[r²SCAN+rVV10] bare GaN(101̄0), reaction Mg(C5H5)2(g) → MgC5H5* + C5H5* (dissociative adsorption; MgC5H5 goes to the N atom and C5H5 to the Ga atom) at two top atoms that surface each other across a trough (bare Ga and bare N), A = 1.32 nm² per surface cell (remark: crowded by its periodic images; the saddle covers only a later part of the step): transition-state interatomic distance of the Mg–N bond made in the reaction = 2.05 Å, transition-state interatomic distance of the C–Ga bond made in the reaction = 2.23 Å, length of the shortest of 5 scissile Mg–C bonds in the TS geometry = 2.68 Å, length of the longest of 5 scissile Mg–C bonds in the TS geometry = 4.73 Å, lower bound on ν_imag at the transition state = 112 cm⁻¹